Simulation summary

We ran PBE on CsF₂Li (Fd3̄m, no. 227) and found that its formation energy is -2.7 eV/atom.

When PdPt2B2 (P63/mmc) is calculated with r2SCAN, the formation energy is -0.2 eV/atom.

We ran r2SCAN on LaSiP3 (P21/c) and found that its formation energy is -0.9 eV/atom.

We ran PBEsol on BiF₆Zn (R3̄, no. 148) and found that its formation energy is -2.1 eV/atom.

We ran r2SCAN on Ba2RuO3(BO3) (R3m) and found that its formation energy is -2.4 eV/atom.

When TlAgS (P4/nmm) is calculated with r2SCAN, the formation energy is -0.3 eV/atom. As measured, TlAgS (phase not stated) has a formation enthalpy of -73.3 kJ/mol (298 K, EMF).

When AlCo₇ (Fm3̄m, no. 225) is calculated with r2SCAN, the formation energy is -0.1 eV/atom.

We ran r²SCAN+rVV10 on Pm3Ac2As2S2 (P-3m1) and found that its formation energy is -1.8 eV/atom.

When AgBrHgS (Pmma, no. 51) is calculated with r²SCAN+D3, the formation energy is -0.4 eV/atom.

When Br₆Ni₂Y (P3̄1m, no. 162) is calculated with r²SCAN+rVV10, the formation energy is -1.2 eV/atom.

When AcCl₆Cs₃ (R3̄, no. 148) is calculated with PBE, the formation energy is -2.2 eV/atom.

When N₅Ta₄Zr₆ (Amm2, no. 38) is calculated with r2SCAN, the formation energy is -1.3 eV/atom.

We ran r2SCAN on C₂CrV (R3̄m, no. 166) and found that its formation energy is -0.2 eV/atom.

We ran r2SCAN on Ce₂Ni₃Si₅ (Ibam, no. 72) and found that its formation energy is -0.8 eV/atom.

When P₂TaTc₄ (P4₂/mnm, no. 136) is calculated with r2SCAN, the formation energy is -0.4 eV/atom.

We ran r²SCAN+rVV10 on Ba2BiF (P4/nmm) and found that its formation energy is -2.3 eV/atom.